Computed values

RuNi (P4/nmm); HSEsol; density of states N(E) averaged over approximately EF ± 0.2 eV: 0.975 states/eV per atom; average electron speed at the Fermi level: 4.898 10⁵ m/s
SrCu3S2O2 (Amm2); DFT-r2SCAN; mean bond length at the S site for 3-fold coordination: 2.191 Å
Ga4P3As (R3m); DFT-HSE06; computed VBM–CBM gap: 2.0 eV; vs measured: GaP0.75As0.25 (alloy, F-43m): band gap = 2.12 eV (300 K, indirect, single-crystal epitaxial film, optical measurement)
BaTa2Se6 (P-31m); DFT (LDA); computed VBM–CBM gap: 0.7 eV
Pt2Si (P-62m); PET-OMat-S (machine-learned potential) (remark: without LO-TO splitting); ω_max(Γ): 380 cm-1
TaPt2 (I4/mmm); PET-OMAD-S (machine-learned potential) (remark: without LO-TO splitting); ω_max(Γ): 177 cm-1
SnZrICl5 (P1); DFT-HSE06 (remark: doubtful: this method may have relaxed the cell to another structure than the given one); computed VBM–CBM gap: 3.3 eV
YScCTe (P-3m1); BEEF-vdW; density of states N(E) averaged over approximately EF ± 0.2 eV: 0.229 states/eV per atom
CsAuS3 (C2/c); HSEsol; computed direct gap Eg,dir: 3.007 eV; harmonic average of the effective mass of holes over crystal directions: 1.954 m_0
LaRu2Ga2B (P4/mmm); DFT-PBEsol; lowest q = 0 optical phonon frequency ν_opt (minus sign if imaginary): 91.28 cm-1; phonon resistivity ρph perpendicular to c at T = 300 K: 25.62 μΩ·cm; phonon-limited resistivity along the c axis at 300 K: 22.12 μΩ·cm; λe-ph: 0.156; electron MFP at 300 K: 12.62 nm
hexagonal ZnTiO3; DSH; computed direct gap Eg,dir: 5.718 eV; vs measured: band gap = 3.1 eV
LuAlO3 (P21/m); DFT-HSE06; average of the 6 shortest interatomic distances from the Lu site: 2.230 Å
BaSnS3 (R-3c); revTPSS; ΔEf: -1.1 eV per atom
InGa3AlSb5 (R3m); DFT-HSE06; computed VBM–CBM gap: 0.4 eV
Si2N2O (Cmc21), +4.5% biaxial strain in the (001) plane, other dimensions held; HSE06+BSE; n(589 nm) with excitonic effects: 1.942; vs measured: unstrained Si2N2O (sinoite, Cmc21): refractive index = 1.855 (at 589 nm, greatest principal value)
SrPtP2 (P2/m); HISS; lowest q = 0 optical phonon frequency ν_opt (minus sign if imaginary): 88.87 cm-1